First-principles data

| Compound | Theory | Valence offset (film less substrate) [eV] | Conduction offset (film less substrate) [eV] | measured |
|---|---|---|---|---|
| AgCl (100) on CaS (100) | r2SCAN+rVV10 with HSE06 band edges | 0.0841 | -0.952 | - |
| F-43m CdSe(110) on P3121 Te(10-10) | r2SCAN+rVV10 with HSE06 band edges | -0.853 | 0.125 | - |
| AlN (10-10) on CsPbF3 (100) | r2SCAN+rVV10 with HSE06 band edges | -1.11 | 1.77 | - |
| cubic ZnS (110) on SiS2 (110), lattice match 2 | r2SCAN+rVV10 with HSE06 band edges | 0.226 | -0.246 | - |
| ScAlCO (01-12) on SnO2 (110) | r2SCAN+rVV10 with HSE06 band edges | 3.44 | 1.75 | - |
| SiGe (110) on Ge (110) | r2SCAN+rVV10 with HSE06 band edges | -0.454 | -0.116 | - |
| Y2O3 (110) on Lu2O3 (110) | r2SCAN+rVV10 with HSE06 band edges | -0.328 | -0.365 | - |
| MgF2 (100) on KLuS2 (10-11) | r2SCAN+rVV10 with HSE06 band edges | -5.72 | 0.625 | - |
| WS2 (0001) on 6H SiC (0001)B | r2SCAN+rVV10 with HSE06 band edges | 0.230 | -1.18 | - |
| hexagonal GaN (10-10) on V2O5 (001), lattice match 2 | r2SCAN+rVV10 with HSE06 band edges | 1.63 | 2.00 | - |
| KLaO2 (0001) on Ca4P2O (110) | r2SCAN+rVV10 with HSE06 band edges | -2.59 | 0.507 | - |
| InGaP2 (100) [zincblende (110)] on GaAs (110) | r2SCAN+rVV10 with HSE06 band edges | -0.406 | 0.0690 | the interface of GaAs with Ga0.5In0.5P: conduction band offset 80 meV (Ga0.5In0.5P's edge is the higher, composition x about 0.5, photoluminescence); the interface of In0.5Ga0.5P with GaAs: valence band offset 0.24 eV (in size, capacitance profiling) |
| Fd-3m ZnFe2O4(100) on Fm-3m CrN(100) | r2SCAN+rVV10 with HSE06 band edges | -1.03 | 0.244 | - |
| CdF2 (111) on K2HgO2 (001) | r2SCAN+rVV10 with HSE06 band edges | -4.32 | -2.38 | - |
| K2SiF6 (111) on 4H SiC (11-20) | r2SCAN+rVV10 with HSE06 band edges | -6.00 | 1.06 | - |
| P42/mnm MgF2(101) on P63/mmc WSe2(0001) | r2SCAN+rVV10 with HSE06 band edges | -5.31 | 2.91 | - |